Calculated properties

According to HSE06 hybrid DFT, the (Va_O + La_Hf) complex in monoclinic HfO2 (charge -2, spin 1/2, on the O site with 3 Hf at a mean 2.08 Å, about C1 symmetry, nucleus: O with 4 Hf at 2.15 to 2.31 Å, 3.96 Å from the atom with the most spin) has a net p spin on the atom (in its PAW sphere) of 0.007 electrons. According to HSE06 hybrid DFT, the Va_Si defect in sinoite (Si2N2O) (charge -1, spin 1/2, about C1 symmetry, nucleus: N with 2 Si at 1.71 Å, with the most spin) (remark: this charge is never the stable one) has a net p spin on the atom (in its PAW sphere) of 0.538 electrons. According to HSE06 hybrid DFT, the (Va_Al + Ge_Al) complex in α-Al2O3 (R-3c) (charge 0, spin 1, about C1 symmetry, nucleus: O with 3 Al at 1.77 to 1.85 Å, 3.11 Å from the atom with the most spin) (remark: the ground state is unsure) has a net p spin on the atom (in its PAW sphere) of 0.048 electrons. At the HSE06 hybrid DFT level, the (H_i + B_Si) complex in α-quartz SiO2 (P3_221) (charge +1, spin 1/2, about C1 symmetry, nucleus: O with 2 Si at 1.60 to 1.64 Å, 2.63 Å from the atom with the most spin) (remark: HSE06, which gave the structure, may spread the hole too far) shows a net p spin on the atom (in its PAW sphere) of 0.035 electrons. At the HSE06 hybrid DFT level, the (Va_Zn + Si_Ga) complex in indium gallium zinc oxide (InGaZnO4) (P2/m) (Ga and Zn ordered in rows, charge 0, spin 1/2, about C1 symmetry, nucleus: O with 3 In at 2.09 to 2.10 Å, 3.07 Å from the atom with the most spin) (remark: this charge is never the stable one) shows a net p spin on the atom (in its PAW sphere) of 0.027 electrons. At the HSE06 hybrid DFT level, the (Va_Zn + Cu_Zn) complex in wurtzite ZnO (charge -1, spin 1, about Cs symmetry, nucleus: O with 1 Cu at 1.91 Å and 3 Zn at 2.01 to 2.03 Å, 1.91 Å from the atom with the most spin, mean of 2 alike) shows a net p spin on the atom (in its PAW sphere) of 0.183 electrons. According to HSE06 hybrid DFT, the H_i defect in 2H-AlN (charge 0, spin 1/2, about C3v symmetry, nucleus: N with 4 Al at 1.88 to 1.92 Å and 1 H at 2.11 Å, 2.11 Å from the atom with the most spin, mean of 3 alike) (remark: this charge is never the stable one) has a net p spin on the atom (in its PAW sphere) of 0.044 electrons. According to HSE06 hybrid DFT, the (H_i + Va_N) complex in β-Si3N4 (charge +1, spin 1/2, on the N site with 3 Si at a mean 1.73 Å, about Cs symmetry, nucleus: N with 3 Si at 1.71 to 1.75 Å, 1.71 Å from the atom with the most spin, mean of 2 alike) (remark: this charge is never the stable one) has a net p spin on the atom (in its PAW sphere) of 0.024 electrons. According to HSE06 hybrid DFT, the (O_i + P_Si) complex in 4H-SiC (P6_3mc) (4H polytype, charge 0, spin 1/2, on the hexagonal site of Si, about Cs symmetry, nucleus: O with 1 C at 1.41 Å and 1 P at 1.59 Å, part of the defect, 1.59 Å from the atom with the most spin) (remark: this charge is never the stable one) has a net p spin on the atom (in its PAW sphere) of 0.005 electrons. At the HSE06 hybrid DFT level, Cu on Ga's site in wurtzite GaN (P63mc) (charge -1, spin 1/2, about Cs symmetry, nucleus: N with 3 Ga at 1.90 to 1.92 Å and 1 Cu at 2.04 Å, 2.04 Å from the atom with the most spin, mean of 2 alike) shows a net p spin on the atom (in its PAW sphere) of 0.023 electrons. According to HSE06 hybrid DFT, the (H_i + Va_Ge) complex in rutile GeO2 (charge -2, spin 1/2, about Cs symmetry, nucleus: O with 3 Ge at 1.87 to 1.91 Å, 2.66 Å from the atom with the most spin, mean of 2 alike) has a net p spin on the atom (in its PAW sphere) of 0.016 electrons. According to HSE06 hybrid DFT, the N_i defect in bixbyite In2O3 (charge 0, spin 1/2, about C1 symmetry, nucleus: O with 4 In at 2.14 to 2.25 Å, 2.78 Å from the atom with the most spin) has a net p spin on the atom (in its PAW sphere) of 0.015 electrons.